Simulation summary

[PBEsol] (010)-oriented Cd3Zn2SeTe4 surface (Imm2, No. 44), slab thickness = 8.8 Å: calculated smallest valence-to-conduction band gap at the same k-point = 1.252 eV
[r2SCAN] LaAuSi (P-6m2), (11-20) surface, 10.8 Å film: N(E) within ~0.2 eV of E_F = 0.591 states/eV per atom
[r2SCAN] TaNbW4 (P-1, No. 2): bulk modulus B_0 = 273 GPa
[HSE06] (11-20)-oriented CsRb4I5 surface (R-3m, No. 166), slab thickness = 5.2 Å: calculated E_g = 4.61 eV
[LDA] Zr2Ti2C3N (R-3m, No. 166) (remark: doubtful: it includes the strain energy of another functional's geometry): formation energy = -1.27 eV per atom
[r2SCAN] BaNbNiAs2 (I-4m2, No. 119), neutral native Ni interstitial, vs. pure elements, 25 atoms/cell: formation energy E_f = -0.20 eV
[PBEsol] ScAgZnAl (F-43m, No. 216): bulk modulus B_0 = 101 GPa
[HSE06] MnPt2Zn8 (Immm, No. 71) (remark: not the ground state): net magnetic moment μ = 0.35 Bohr magnetons per atom